| compound | space group | theory | result |
|---|---|---|---|
| hexagonal Y3NiPt2In3 | P-62m | r2SCAN | average net Bader charge per Y atom 1.72 e; average net Bader charge per Ni atom -0.87 e; average net Bader charge per Pt atom -1.89 e; average net Bader charge per In atom -0.17 e |
| monoclinic NbTe2I2 | C2/m | r2SCAN+rVV10 | average net Bader charge per Nb atom 1.32 e; average net Bader charge per Te atom -0.19 e; average net Bader charge per I atom -0.48 e |
| tetragonal Mg2Pd9Sb | P4/mmm | r2SCAN | average net Bader charge per Mg atom 1.62 e; average net Bader charge per Pd atom -0.44 e; average net Bader charge per Sb atom 0.70 e |
| monoclinic Ca8Pt2Zn | Cm | r2SCAN | average net Bader charge per Ca atom 1.14 e; average net Bader charge per Pt atom -3.32 e; average net Bader charge per Zn atom -2.48 e |
| C13H15ClO7 | P1 | r2SCAN+rVV10 | average net Bader charge per C atom 0.38 e; average net Bader charge per H atom 0.25 e; average net Bader charge per O atom -1.21 e; average net Bader charge per Cl atom -0.32 e |
| tetragonal Y2CrAuC | P4/mmm | r2SCAN | average net Bader charge per Y atom 1.76 e; average net Bader charge per Cr atom 0.50 e; average net Bader charge per Au atom -1.95 e; average net Bader charge per C atom -2.07 e |
| KAu | Pm-3m | r2SCAN | average net Bader charge per K atom 0.78 e; average net Bader charge per Au atom -0.78 e |
| ZrTiRh2Bi2 | Pm | r2SCAN | average net Bader charge per Zr atom 1.61 e; average net Bader charge per Ti atom 1.43 e; average net Bader charge per Rh atom -1.30 e; average net Bader charge per Bi atom -0.22 e |
| tetragonal Cs4NpO5 | I4 | r2SCAN+U | average net Bader charge per Cs atom 0.83 e; average net Bader charge per Np atom 2.69 e; average net Bader charge per O atom -1.20 e |
| tetragonal SrAgAlGe2 | I-4m2 | r2SCAN | average net Bader charge per Sr atom 1.39 e; average net Bader charge per Ag atom -0.38 e; average net Bader charge per Al atom 1.38 e; average net Bader charge per Ge atom -1.19 e |
| hexagonal Ag5Sb | P-62m | r2SCAN | average net Bader charge per Ag atom 0.00 e; average net Bader charge per Sb atom 0.02 e |
| tetragonal CoNiPt2 | P4/mmm | r2SCAN | average net Bader charge per Co atom 0.66 e; average net Bader charge per Ni atom 0.37 e; average net Bader charge per Pt atom -0.51 e |
| monoclinic Y5Si4 | P2_1/c | r2SCAN | average net Bader charge per Y atom 1.53 e; average net Bader charge per Si atom -1.92 e |
| monoclinic TlGeAsTe3 | P2_1/m | r2SCAN+rVV10 | average net Bader charge per Tl atom 0.45 e; average net Bader charge per Ge atom 0.29 e; average net Bader charge per As atom 0.25 e; average net Bader charge per Te atom -0.33 e |
| YPd4Zn2Al | R-3m | r2SCAN | average net Bader charge per Y atom 1.75 e; average net Bader charge per Pd atom -1.03 e; average net Bader charge per Zn atom 0.26 e; average net Bader charge per Al atom 1.84 e |
| tetragonal LaRh2SnAs | P4/nmm | r2SCAN | average net Bader charge per La atom 1.62 e; average net Bader charge per Rh atom -0.73 e; average net Bader charge per Sn atom 0.17 e; average net Bader charge per As atom -0.33 e |
| triclinic CsScSn2F8 | P-1 | r2SCAN | average net Bader charge per Cs atom 0.93 e; average net Bader charge per Sc atom 2.26 e; average net Bader charge per Sn atom 1.58 e; average net Bader charge per F atom -0.79 e |
| Rb2ZrCl8 | C2/m | r2SCAN+rVV10 | average net Bader charge per Rb atom 0.89 e; average net Bader charge per Zr atom 2.47 e; average net Bader charge per Cl atom -0.53 e |
| tetragonal NbNi9Ge2 | P4/mmm | r2SCAN | average net Bader charge per Nb atom 1.29 e; average net Bader charge per Ni atom -0.18 e; average net Bader charge per Ge atom 0.17 e |
| orthorhombic SrTeSe3 | Pnma | r2SCAN+rVV10 | average net Bader charge per Sr atom 1.57 e; average net Bader charge per Te atom 0.79 e; average net Bader charge per Se atom -0.79 e |
| monoclinic Ca6Ag3Ge5 | Cm | r2SCAN | average net Bader charge per Ca atom 1.38 e; average net Bader charge per Ag atom -0.66 e; average net Bader charge per Ge atom -1.25 e |
| cubic TiMo3N4 | Pm-3m | r2SCAN | average net Bader charge per Ti atom 1.83 e; average net Bader charge per Mo atom 1.62 e; average net Bader charge per N atom -1.67 e |
| hexagonal K5AgP2 | P6_3/mmc | r2SCAN+rVV10 | average net Bader charge per K atom 0.73 e; average net Bader charge per Ag atom -0.42 e; average net Bader charge per P atom -1.60 e |
| rhombohedral Eu3SbO6 | R-3 | r2SCAN | average net Bader charge per Eu atom 1.77 e; average net Bader charge per Sb atom 3.00 e; average net Bader charge per O atom -1.38 e |